Computed values

At the rev-vdW-DF2 level, the reaction Si2H6* → 2 SiH3* on Si-terminated tetragonal MoSi2(112) precovered with 12.1 O per nm² (simulation cell of 1.24 nm² in the surface plane) (remark: this method missed its lab check on clean surfaces' barriers; the surface itself rearranges; the layer has a lower arrangement that the search missed; the layer rearranges into a lower form than its reference; may include a further rebuilding of the surface; only an estimate, as no saddle converged) shows a forward activation barrier from the adsorbed reactant of 2.11 eV and a reverse activation barrier from the separately adsorbed products of 2.00 eV.

According to ωB97M-V//r²SCAN+rVV10, SiH4 adsorbed on fluorinated α-Al2O3(1-102), with 8.2 terminal F and 8.2 bridging F per nm² (coverage 0.82 per nm², intact) (remark: not checked against measurements; the surface is metastable, as it has a lower form) has a ΔE_ads (negative means binding) of -0.24 eV.